DFT results

When Tb2Hf2O5S2 [No. 139] is calculated with r²SCAN, the enthalpy of formation is -3.42 eV per atom.
We ran r²SCAN on RbNi2Se3 [No. 166] and found that its enthalpy of formation is -0.65 eV per atom.
When Mg2PtGaO6 [No. 146] is calculated with r²SCAN, the enthalpy of formation is -1.84 eV per atom.
When BaRhIr2Ga4 [R-3m] is calculated with r²SCAN, the enthalpy of formation is -0.59 eV per atom.
When TmCoSi2 [No. 63] is calculated with r²SCAN, the enthalpy of formation is -0.75 eV per atom.
When RbMnRhAs2 [I-4m2] is calculated with r²SCAN, the enthalpy of formation is -0.58 eV per atom.
When NaIn(TeO3)2 [No. 61] is calculated with r²SCAN, the enthalpy of formation is -1.46 eV per atom.
When Sr2Pd4InSn3 [No. 115] is calculated with r²SCAN, the enthalpy of formation is -0.74 eV per atom.
We ran r²SCAN on Zr12In3Al [No. 123] and found that its enthalpy of formation is -0.30 eV per atom.
We ran r2SCAN+rVV10 on CrVSe4 [No. 10] and found that its enthalpy of formation is -0.74 eV per atom.
When C4H4Li2O6 [No. 14] is calculated with r2SCAN+rVV10, the enthalpy of formation is -1.18 eV per atom.
We ran r²SCAN on Sr2CeTcO6 [P21/c] and found that its enthalpy of formation is -2.92 eV per atom.
When PtB [No. 2] is calculated with r²SCAN, the enthalpy of formation is -0.15 eV per atom.
We ran r²SCAN on Pd6CuAl5 [No. 71] and found that its enthalpy of formation is -0.81 eV per atom.
When Li2CrO2 [No. 71] is calculated with r2SCAN+U, the enthalpy of formation is -2.04 eV per atom.
When BaAg2OsCl8 [No. 2] is calculated with r2SCAN+rVV10, the enthalpy of formation is -1.21 eV per atom.
When Rh2CuGe [No. 123] is calculated with r²SCAN, the enthalpy of formation is -0.30 eV per atom.
When AcFe3(BO3)4 [R32] is calculated with r2SCAN+U, the enthalpy of formation is -2.49 eV per atom.
When Ca2BiAs2 [P4/mbm] is calculated with r2SCAN+rVV10, the enthalpy of formation is -0.94 eV per atom.
When Cr3S4 (brezinaite, C2/m) is measured, the formation enthalpy is -599.2 kJ/mol (298.15 K). When Cr3S4 [Fd-3m] is calculated with r²SCAN, the enthalpy of formation is -0.99 eV per atom.
We ran r²SCAN on Sr2Pt3AgSi4 [No. 115] and found that its enthalpy of formation is -0.80 eV per atom.
When Ca2IrPd3Si4 [No. 115] is calculated with r²SCAN, the enthalpy of formation is -0.81 eV per atom.
When TmRh4B4 [No. 137] is calculated with r²SCAN, the enthalpy of formation is -0.65 eV per atom.
We ran r²SCAN on MnIn2Ti2S6 [No. 12] and found that its enthalpy of formation is -1.11 eV per atom.
When Ba2SrB18 [P4/mmm] is calculated with r²SCAN, the enthalpy of formation is -0.51 eV per atom.
We ran r2SCAN+U on MgCo4O8 [No. 12] and found that its enthalpy of formation is -1.33 eV per atom.
When Ba2NiTeO6 [No. 225] is calculated with r2SCAN+U, the enthalpy of formation is -2.20 eV per atom.
We ran r²SCAN on CaB9N [No. 166] and found that its enthalpy of formation is -0.55 eV per atom.
We ran r²SCAN on Bi2ZnTiO6 [No. 99] and found that its enthalpy of formation is -1.93 eV per atom.
When BaGa2Te2Se2 [Cccm] is calculated with r2SCAN+rVV10, the enthalpy of formation is -1.08 eV per atom.
We ran r²SCAN on Hf2Pd9Pt [P4/mmm] and found that its enthalpy of formation is -0.61 eV per atom.
We ran r²SCAN on Ra2ScCmO6 [No. 225] and found that its enthalpy of formation is -3.03 eV per atom.